Computed values

Within PBE+U, rhombohedral BaFe2Cr2O8 (R-3) is found to have a net magnetic moment of 0.00 μB per atom.